When the aqueous conversion of [Sc(C6H5O7)(OH)(H2O)3]⁻ (distorted capped trigonal prismatic, singlet, ligand bound by 1 alcohol OH and 2 carboxyl O, protonated at coordinated alcohol O) to [Sc(C6H5O7)(OH)(H2O)2]⁻ (octahedral, singlet, ligand bound by 1 alcohol OH and 2 carboxyl O, protonated at coordinated alcohol O) (balanced by liquid water; ligand, in any protonation state: citrate) is calculated with ωB97M-V/SMD//B3LYP-D4 with no outer waters (remark: not checked against measurements), the ΔG⦵ at 25 °C is -11.6 kJ mol⁻¹.
We ran r2SCAN-D4/SMD//B3LYP-D4 with no outer waters on the aqueous conversion of [Ti(NH3)(OH)4(H2O)] (distorted octahedral, singlet) to [TiO(NH3)(OH)2] (tetrahedral, singlet) (atom balance closed with H2O(liq)) (remark: not checked against measurements) and found that its ΔG⦵ at 25 °C is 11.9 kJ mol⁻¹.
When the aqueous conversion of [Co(C6H15NO3)(H2O)2]²⁺ (distorted octahedral, quartet, ligand bound by 3 alcohol OH and 1 amine N, protonated at coordinated alcohol O ×3) to [Co(C6H15NO3)(H2O)5]²⁺ (octahedral, quartet, ligand bound by 1 alcohol O, protonated at alcohol O ×2 and amine N) (balanced by liquid water; ligand, in any protonation state: triethanolamine) is calculated with r2SCAN-D4/SMD//B3LYP-D4 with no outer waters (remark: not checked against measurements), the ΔG⦵ at 25 °C is 26.6 kJ mol⁻¹.
We ran r2SCAN-D4/SMD//B3LYP-D4 with no outer waters on the aqueous conversion of [In(C4H4O6)(OH)(H2O)4] (octahedral, singlet, ligand bound by 1 carboxyl O, protonated at alcohol O ×2) to [In(C4H4O6)(OH)(H2O)2] (octahedral, singlet, ligand bound by 1 alcohol OH and 2 carboxyl O, protonated at alcohol O and coordinated alcohol O) (balanced by liquid water; ligand, in any protonation state: L-tartrate) (remark: not checked against measurements) and found that its ΔG⦵ at 25 °C is 4.4 kJ mol⁻¹.